DFT results

r2SCAN molecular dynamics predicts that the recoil ejection of Br from the surface of Br-modified Cu(111) (1.5 Br nm⁻² added to the bare surface) (one trajectory with 3.488 eV imparted along the outward normal to the topmost atom, Br, held to the surface by 3 Br-Cu bonds, 0.66 nm² surface cell at 0 K) has a rise of the Br (at 21.04 fs) of 0.59 Å, a rise of the Br (at 39.23 fs) of 1.03 Å, a rise of the Br (at 65.46 fs) of 1.56 Å, a rise of the Br (at 92.57 fs) of 2.00 Å and a rise of the Br (at 134.42 fs) of 2.55 Å.

RPBE//rev-vdW-DF2 gives the reaction Si3H8* + Br* → SiH3SiH2SiH2* + HBr* on Si-terminated C54-TiSi2(111) (remark: not checked against measurements) a reaction energy (each species adsorbed separately) of 0.66 eV.

transition-state theory on HSE06-D3(BJ)//r2SCAN+rVV10 gives the reaction [C2H3O2]* + HfCl4 → Cl* + [C2H3O2]HfCl3* at a full inhibitor layer of acetic acid (bound by AcOH + OH* → C2H3O2* + H2O; 5.7 per nm²), less one molecule per cell, on wurtzite-type CoO(0001) surface with a bridging OH coverage of 5.7 nm⁻² (model of the native oxide of Co) (1.40 nm² surface unit cell, gas-phase pressure of 10 Pa) (remark: not checked against measurements; from a constrained structure, not a true saddle; the constraint may raise the top; with estimated vibrations) a log10 of the rate constant of the reaction from the adsorbed state in s⁻¹ (250 °C) of -3.2.

PBEsol gives the band of the C-C stretch of CH3 bonded to C (mixed with the N-C stretch of CH3 bonded to N; one mode per cell) at the reacting site before the step O-H* + O-Hf(NEtMe)3* → (O)2Hf(NEtMe)2* + HNEtMe (earlier: Hf(NEtMe)4 binds at O-H and loses NEtMe as HNEtMe) on amorphous SiO2 with 4.1 OH/nm² (simulation cell of 1.5 nm²) (remark: not checked against measurements; one small patch, and a learned potential made the glass) an infrared intensity (per cell, field normal to the surface) of 5.4 km/mol.